Q: What does transition-state theory on optB88-vdW//r2SCAN+rVV10 (no better than guessing on published processes) give for the initial uptake of tricarbonyl(trimethylenemethane)ruthenium after the inhibitor (dimethylamino)trimethylsilane (100 Pa; a layer with a one-molecule gap in each cell wherever it stays) on clean W(110) vs. amorphous SiO$_{2}$ with 4.1 OH/nm² (precursor at 10 Pa) (remark: r2SCAN+rVV10 missed its lab check on sticking probabilities; first steps on ideal surfaces, not a film's selectivity; one patch of a glass that a learned potential made; the reference surface relaxed to a lower form; the slab has a lower form; this approach missed its lab check on selectivity; uptake on SiO2 is rough; uptake on W(110) may be too high)?
A: The log10 of the W(110)/SiO$_{2}$ uptake rate ratio at 150 °C is 15.8.